Computed values

When HfTe₂ [P3̄m1] is calculated with rev-vdW-DF2, the D(E) averaged from about 0.2 eV below to about 0.2 eV above EF is 0.227 states/eV per atom and the mean carrier speed at the Fermi energy is 4.203 10⁵ m/s.
When Ge₆O [P3̄1m] (at 10 GPa) is calculated with GGA-PBEsol (remark: doubtful: the k-mesh, or the interpolation on it, may be too coarse), the D(E) averaged from about 0.2 eV below to about 0.2 eV above EF is 0.446 states/eV per atom.
We ran GGA-PBE on TiVO₄ [I4̄m2] (at 12 GPa) and found that its D(E) averaged from about 0.2 eV below to about 0.2 eV above EF is 0.457 states/eV per atom, its DOS spin polarization near EF is 90.31 % and its maximum local spin moment is 1.027 Bohr magnetons.
As measured, Pd3Mn (tetragonal, I4/mmm) has an ordered moment of 4.1 μB (for Mn, 77 K). When L12 Pd₃Mn [Pm3̄m] is calculated with r²SCAN, the D(E) averaged from about 0.2 eV below to about 0.2 eV above EF is 0.770 states/eV per atom, the mean carrier speed at the Fermi energy is 4.207 10⁵ m/s, the DOS spin polarization near EF is -35.67 % and the maximum local spin moment is 4.148 Bohr magnetons.
We ran GGA-PBE on Li₂AuGe [F4̄3m] and found that its D(E) averaged from about 0.2 eV below to about 0.2 eV above EF is 0.264 states/eV per atom, its mean carrier speed at the Fermi energy is 9.576 10⁵ m/s, its intraband plasma frequency ωp (isotropic average) is 6.564 eV and its directionally averaged resistivity–mean free path product is 11.33 10⁻¹⁶ Ω m².
We ran r²SCAN on HfAgGa₂ [P4/mmm] (+3% biaxial strain in the (001) plane, other dimensions held) and found that its D(E) averaged from about 0.2 eV below to about 0.2 eV above EF is 0.317 states/eV per atom, its mean carrier speed at the Fermi energy is 7.395 10⁵ m/s and its direction-averaged in-plane stress σip (positive for tension) is 6.890 GPa.
We ran r2SCAN+D3(BJ) on CuO [P4₂/mmc] (+3% biaxial strain in the (001) plane) and found that its D(E) averaged from about 0.2 eV below to about 0.2 eV above EF is 0.537 states/eV per atom and its mean carrier speed at the Fermi energy is 3.090 10⁵ m/s.
We ran r²SCAN on Hf₂WMoN₄ [C2/m] (-1.2% uniaxial strain along [010]) and found that its D(E) averaged from about 0.2 eV below to about 0.2 eV above EF is 0.232 states/eV per atom, its strain energy per atom is 2.101 meV per atom and its uniaxial normal stress (compression negative) is -4.892 GPa.
We ran GGA-PBEsol on an ultrathin sheet of TiWS₂Se₂ and found that its D(E) averaged from about 0.2 eV below to about 0.2 eV above EF is 0.552 states/eV per atom.
When rock-salt LuBi [Fm3̄m] (+1.6% uniaxial strain along [111]) is calculated with GGA-PBEsol, the D(E) averaged from about 0.2 eV below to about 0.2 eV above EF is 0.153 states/eV per atom, the mean carrier speed at the Fermi energy is 7.559 10⁵ m/s, the strain energy per atom is 1.387 meV per atom and the uniaxial normal stress (compression negative) is 1.006 GPa.
When TaVSe₅ [I4mm] is calculated with GGA-PBEsol, the D(E) averaged from about 0.2 eV below to about 0.2 eV above EF is 0.671 states/eV per atom.
We ran GGA-PBE on orthorhombic PtSi (-1.2% biaxial strain in the (001) plane) (remark: doubtful: the k-mesh, or the interpolation on it, may be too coarse) and found that its D(E) averaged from about 0.2 eV below to about 0.2 eV above EF is 0.230 states/eV per atom.